formula	case	method	remark	result
Mg-doped 3C-SiC (F-43m) with 6.25% of the C sites substituted (3.0×10²¹ cm⁻³)	periodic array of neutral dopants, at the undoped r2SCAN lattice, a competing form, site symmetry 3m	DFT-r2SCAN	not checked against measurements	energy above the ground-state defect configuration with 3m site symmetry 0.20 eV; interatomic distance from Mg averaged over its first nearest neighbors (1NN) 2.368 Å; shortest Mg nearest-neighbor distance 2.243 Å; longest bond length around Mg 2.410 Å; displacement Δr of Mg relative to the host lattice site 0.67 Å; magnetic moment per dopant atom 2 μ_B
Zn-doped γ-InSe (space group R3m), 6.25% Zn on the In sublattice, 1.1×10²¹ cm⁻³	bulk layered crystal, periodic array of neutral dopants, site beside 3 Se and 1 In (in its layer's lower half, along z), at the undoped r2SCAN+rVV10 lattice, a competing form, moved to the site beside 3 Se and 1 In (in its layer's upper half, along z), site symmetry 3m	r²SCAN+rVV10	not checked against measurements	energy above the ground-state defect configuration with 3m site symmetry 0.01 eV; interatomic distance from Zn averaged over its first nearest neighbors (1NN) 2.516 Å; shortest Zn nearest-neighbor distance 2.467 Å; longest bond length around Zn 2.664 Å; displacement Δr of Zn relative to the host lattice site 0.14 Å
P63mc 4H-SiC with 6.25% Cd occupancy of the C sublattice (3.0×10²¹ cm⁻³)	periodic array of neutral dopants, site beside 4 Si (hexagonal), at the undoped r2SCAN lattice, a competing form, moved to the site beside 4 Si (quasi-cubic), site symmetry 3m	DFT-r2SCAN	not checked against measurements	energy above the ground-state defect configuration with 3m site symmetry 0.18 eV; interatomic distance from Cd averaged over its first nearest neighbors (1NN) 2.322 Å; shortest Cd nearest-neighbor distance 2.246 Å; longest bond length around Cd 2.348 Å; displacement Δr of Cd relative to the host lattice site 0.01 Å